Ba2BiVO6 in Cmc21 (element: O, temperature: 1200, vacancies: 2) was studied in PET-MAD corrected by r²SCAN, by classical dynamics, where its log O-ion conductivity (or upper bound) at 1200 K with 2% O vacancies equals -0.81 log₁₀ of S/cm and its activation energy for O diffusion with 2% O vacancies from MD with a DFT-corrected potential equals 0.47 eV.